First-principles data

Calculations on the V_Co⁰ defect in a sheet of AlCl₆Co (supercell size: 32 atoms) with HISS yield an ionization potential of 8.37 eV.
With DFT (r2SCAN), we obtain for a (11-20) slab of Pb₃Se₅Sn₂ (R-3m) (8.5 Å thick film) an ionization potential of 4.57 eV.
Calculations on a thin (010)-oriented layer of GaNaO₂ (approx. thickness 7 Å, K instead of the outermost Na) with DFT (r2SCAN) yield an ionization potential of 5.05 eV.
Calculations on a (100) slab of InMg₂NaSe₄ (I-42m) (9.4 Å thick film) with DFT (r2SCAN) yield an ionization potential of 5.64 eV.
With DFT-PBEsol, we obtain for the (11-20) surface of SrNiH6 (R-3m) (11.6 Å film) an ionization potential of 5.33 eV.
Calculations on a (10-10) slab of AtOTl₃ (P6₃/mmc) (12.4 Å thick film) with DFT-PBEsol yield an ionization potential of 4.92 eV.
Calculations on a freestanding sheet of Hf₂S₆Ti with mBEEF yield an ionization potential of 6.85 eV.
Calculations on a (010) slab of Cu₂MgSe₃SiTe (Cm) (4.1 Å thick film) with r2SCAN+SOC yield an ionization potential of 5.62 eV.
With DFT-PBEsol, we obtain for the (11-20) surface of Zn3S2Se (P3m1) (7.7 Å film) an ionization potential of 5.92 eV.
With DFT (r2SCAN), we obtain for a thin (10-11)-oriented layer of Cl₆HfRb₂ (roughly 12 Å in thickness, a {111} face of the cubic parent, outermost rubidium substituted with thallium) an ionization potential of 7.81 eV.
With DFT-PBEsol, we obtain for a (10-10) slab of Cd₅Te₆Zn (P31m) (20.4 Å thick film) an ionization potential of 5.19 eV.
With HISS, we obtain for a freestanding sheet of BiFSe₂Sr (remark: doubtful: the cell's symmetry or starting geometry may have kept it from a lower structure) an ionization potential of 5.68 eV.
With hybrid DFT (HSE06), we obtain for a (11-20) slab of ordered In₀.₂Ga₀.₈P (R3m) (7.8 Å thick film) an ionization potential of 5.76 eV.
Calculations on a freestanding sheet of At₂CLu₂ (P-3m1) (2L) with HSE06+D3 yield an ionization potential of 4.67 eV.
With PBEsol+D3(BJ), we obtain for a sheet of BiSeBr (P63mc) (2 layers) (remark: doubtful) an ionization potential of 6.27 eV.
Calculations on the (11-20) surface of LaAuZnAs2 (P3m1) (6.5 Å film) with vdW-DF2 yield an ionization potential of 4.16 eV.